Compound	Case	Method	Remark	q for all EF within the Si band gap [e]
regular Si-Si bond near the Si4O5N2/Si(001) interface	d = 1.0 Å into Si from interface 1, site coordinated by 1 O and 3 Si atoms	DFT (r2SCAN)	one site in one model; shallow levels aren't counted	0.00
O vacancy near the interface of HfO2/SiO2 on the Si(001) substrate	Si(001)/a-SiO2 interface 1, upper Si face, 2.2 Å inside the SiO2, site with 2 nearest-neighbor Si	HISS	one site in one model; shallow levels aren't counted	0.00
a Si dangling bond (backed by three O) with added OH near the interface of SiO2 on Si(110)	4.3 Å into the amorphous SiO2 from interface 2	HISS	one site in one model; shallow levels aren't counted; a lower structure may be missing	0.00